Calculations on AuGe$_{3}$Sr in No. 107 with r2SCAN yield a principal EFG component V$_{zz}$ at the Au site of -6.42 ×10²¹ V/m² and a (V$_{xx}$ − V$_{yy}$)/V$_{zz}$ at the Au site of 0.00.
With r2SCAN, we obtain for AuPd$_{12}$Pt$_{3}$ in No. 123 a principal EFG component V$_{zz}$ at the Au site of 2.28 ×10²¹ V/m², a (V$_{xx}$ − V$_{yy}$)/V$_{zz}$ at the Au site of 0.00, an Au quadrupolar coupling magnitude of 30.2 MHz and a max. NQR freq. (Au) of 15.1 MHz.
Calculations on CeH2CP2O6 in C2/m (at 600 K) with r2SCAN+U yield a κ$_{ph}$ ∥ a of 1.9 W/(m K).
With r2SCAN, we obtain for Ag2GaAlO4 in P-3m1 an average linear CTE at 100 K of 3.3 10⁻⁶/K, an average linear CTE at 200 K of 6.4 10⁻⁶/K, an average linear CTE at 300 K of 8.1 10⁻⁶/K, an average linear CTE at 400 K of 9.0 10⁻⁶/K, an average linear CTE at 500 K of 9.5 10⁻⁶/K and an average linear CTE at 700 K of 10.0 10⁻⁶/K.
Calculations on Ba2SrCu in Cmcm with r2SCAN+rVV10 yield a Sr quadrupolar coupling magnitude of 25.2 MHz, a max. NQR freq. (Sr) of 4.11 MHz, a principal EFG component V$_{zz}$ at the Cu site of -3.41 ×10²¹ V/m², a (V$_{xx}$ − V$_{yy}$)/V$_{zz}$ at the Cu site of 0.87, a Cu quadrupolar coupling magnitude of 18.2 MHz and a max. NQR freq. (Cu) of 10.2 MHz.
Calculations on Au$_{2}$FeSc$_{3}$ in No. 123 with r2SCAN+SOC yield a local orbital moment on Fe for spin quantisation along the a axis of 0.060 Bohr magnetons.
With r2SCAN+SOC, we obtain for BaS$_{3}$Te in No. 62 an intrinsic a-axis conductivity per unit relaxation time (σ$_{a}$/τ) at T = 900 K of 1.1e-05 ×10¹⁸ per Ω m s, a b-axis electrical conductivity per relaxation time σ/τ of the undoped material at 900 K of 3.7e-05 ×10¹⁸ per Ω m s and an undoped electrical conductivity over relaxation time along the c axis at 900 K of 2.2e-05 ×10¹⁸ per Ω m s.
Calculations on Co$_{2}$FeMnP$_{2}$ in No. 26 with r2SCAN+SOC yield a local orbital moment on Mn for spin quantisation along the a axis of 0.019 Bohr magnetons, a local orbital moment on Fe for spin quantisation along the a axis of 0.012 Bohr magnetons and a Mn orbital moment for magnetization along the b axis of 0.016 Bohr magnetons.
With r2SCAN+rVV10, we obtain for Ba2Pd4AuBi3 in P-4m2 a principal EFG component V$_{zz}$ at the Au site of 14.6 ×10²¹ V/m² and a (V$_{xx}$ − V$_{yy}$)/V$_{zz}$ at the Au site of 0.00.
With r2SCAN+rVV10 with HSE06 band edges, we obtain for a vertical Bi$_{2}$Se$_{3}$/WSe$_{2}$ heterostructure of monolayers (remark: unreliable, as it has next to no gap) a conduction band offset ΔE$_{c}$ (positive if lower in WSe$_{2}$) of -1.918 eV.
Calculations on Zn3Cr3O8 in R-3m with r2SCAN yield a Curie transition temperature of 106 K, a T$_{MF}$ of 129 K, a Θ$_{CW}$ of 129 K, a magnon energy bandwidth of 34 meV, a quadratic spin-wave dispersion coefficient of 88 meV Å² and an A$_{ex}$ of 2.0 pJ/m.
With HSE06, we obtain for the Al–Al complex (AlSi–AlSi) in alpha-quartz silicon dioxide a (0/-) charge transition level above the VBM of 1.13 eV and a (0/-) charge transition level below the CBM of 6.68 eV.